formula; system; method; remark; result
bare Mo(110); "reaction [C6H5N]H* + Mo(NMe2)4 → [C6H5N]Mo(NMe2)3* + HNMe2 (Mo(NMe2)4 = tetrakis(dimethylamido)molybdenum) at a full inhibitor layer of aniline (bound by aniline → C6H6N* + ½ H2; 2.6 per nm²), 1.54 nm² cell"; r²SCAN+rVV10; -; "net Bader charge of the reacting H atom at the TS 0.48 e; net Bader charge of the reacting Mo atom at the TS 2.11 e"
methylated amorphous SiO₂ as a model for SiOCH, with 2.8 Si–CH₃ nm⁻² and 1.4 OH nm⁻²; "reaction [C4H10O3Si]H* + Ru(EtCp)2 → [C4H10O3Si]Ru(EtCp)* + EtCpH (Ru(EtCp)2 = bis(ethylcyclopentadienyl)ruthenium) at a full inhibitor layer of butyltrihydroxysilane (bound by Si(nBu)(OH)3 → SiC4H11O3* + H*; 2.8 per nm²), less one molecule per cell,, cell footprint 1.45 nm², gas pressure set to 10 Pa"; transition-state theory on ωB97M-V//r²SCAN+rVV10; "not checked against measurements; one patch of a glass that a learned potential made; the separated products may be too high; the slab may have a lower form; with estimated vibrations"; "E_a,des of the gaseous product at 250 °C (Arrhenius) 1.11 eV; log10 k in s⁻¹ for the product desorption step at 250 °C 8.6"
reaction 3 Rh(CH2CHCH2)3(g) + 4 SiH4(g) → Rh3Si4(s) + 9 CH3CHCH2(g) + 7/2 H2(g); -; rev-vdW-DF2; this method missed its lab check, putting depositions too far uphill; "reaction energy without zero-point or thermal corrections -11.47 eV; thermodynamic driving force as ΔG of reaction at 200 °C, each gas at 1 bar -15.45 eV; thermodynamic driving force as ΔG of reaction at 300 °C, each gas at 1 bar -16.36 eV; thermodynamic driving force as ΔG of reaction at 400 °C, each gas at 1 bar -17.26 eV"
gaseous Hf(NMe2)3(OEt); name: tris(dimethylamido)(ethoxo)hafnium; PBE0-D3(BJ)//ωB97X-D3(BJ); not checked against measurements; "first vertical ionization energy 7.30 eV; adiabatic ionization energy (AIE) 6.78 eV"